DFT results

Compound, System, Functional, Remark, Result
amorphous SiO2 surface bearing 4.1 OH per square nanometer, "etch step (*O)3SiF + ClF3(g) → (*O)2SiF2 + *OClF2 (ClF3 breaking the Si-O back bond), at the silicon atom that originally has one 1.59 Å Si-F bond and 1.60, 1.61 and 1.63 Å Si-O bonds, losing the 1.63 Å bond, 1.45 nm² per cell", r2SCAN+rVV10, "one patch of a glass that a learned potential made; one site of one small amorphous model; the reference surface relaxed to a lower form; the surface is metastable, as it has a lower form", zero-point correction to the activation barrier (from the adsorbed state) -0.02 eV; zero-point correction to the transition-state energy (relative to the separated reactants) 0.01 eV; zero-point correction to the adsorption energy before reaction 0.03 eV; zero-point correction to the reaction energy (from the separated reactants to the product) 0.01 eV
a-InGaZnO4 at a low density of 5.24 g/cm³, "O vacancy (charge +1; the missing O was bonded to 1 In and 2 Zn; nearest metals Zn at 2.0 Å, In at 2.2 Å, Zn at 2.9 Å, Ga at 3.1 Å and Ga at 3.3 Å)", HSE06, not checked against measurements; a learned potential made the glass; it may ionize in a larger cell, energy relative to the mean of the two neighbouring charge states (positive if this form is never stable) 0.13 eV